DFT results

Calculations on ScZr3Sn2C2 (P3m1) with r2SCAN meta-GGA yield a resistivity rise at 300 K of 0.39 % per K, a resistivity at 77 K of 3.3 μΩ cm, a resistivity of 8nm wire along best of three axes at 300 K of 27 μΩ cm, a current weighted mean free path at 300 K of 7.8 nm, a Drude lifetime at 300 K of 12 fs and an electronic thermal conductivity by Wiedemann Franz at 300 K of 32 W/(m K).

With r2SCAN meta-GGA, we obtain for AsFO₄Zr (#12) a mean on site force constant (Zr) of 353 N/m, a mean on site force constant (As) of 806 N/m, a mean on site force constant (O) of 289 N/m and a mean on site force constant (F) of 129 N/m.